When Mo4ReC5 in P-6m2 is calculated with time-dependent LDA, the main peak of electron energy loss by TDDFT is 27.9 eV. We ran time-dependent LDA on Re5RuB2 in Cm and found that its main peak of electron energy loss by TDDFT is 29.0 eV. We ran time-dependent LDA on MoSi2-type OsAl2 and found that its main peak of electron energy loss by TDDFT is 20.5 eV. When chalcopyrite BeCN2 in No. 122 is calculated with time-dependent r2SCAN, the main peak of electron energy loss by TDDFT is 31.1 eV. When W9Al2Si in No. 131 is calculated with time-dependent r2SCAN, the main peak of electron energy loss by TDDFT is 23.6 eV. When ReAlSi in No. 129 is calculated with time-dependent LDA, the main peak of electron energy loss by TDDFT is 21.9 eV. We ran time-dependent LDA on UN2 in Fm-3m and found that its main peak of electron energy loss by TDDFT is 36.0 eV. When hexagonal lanthanum tribromide is calculated with time-dependent LDA, the main peak of electron energy loss by TDDFT is 25.0 eV. When TaRhSi in No. 62 is calculated with time-dependent LDA, the main peak of electron energy loss by TDDFT is 23.0 eV. We ran time-dependent LDA on W4Os in No. 87 and found that its main peak of electron energy loss by TDDFT is 26.2 eV. When actinium trihydride in No. 176 is calculated with time-dependent LDA, the main peak of electron energy loss by TDDFT is 13.0 eV. We ran time-dependent r2SCAN on V6RhSi in No. 200 and found that its main peak of electron energy loss by TDDFT is 22.9 eV. We ran time-dependent LDA on lithium bisulfide in No. 129 and found that its main peak of electron energy loss by TDDFT is 17.1 eV. When Li2BeSiS4 in I-4 is calculated with time-dependent LDA, the main peak of electron energy loss by TDDFT is 19.0 eV. When ThUB24 in No. 123 is calculated with time-dependent LDA, the main peak of electron energy loss by TDDFT is 23.8 eV. We ran time-dependent LDA on Ga2Hf5N3 in No. 166 and found that its main peak of electron energy loss by TDDFT is 19.5 eV.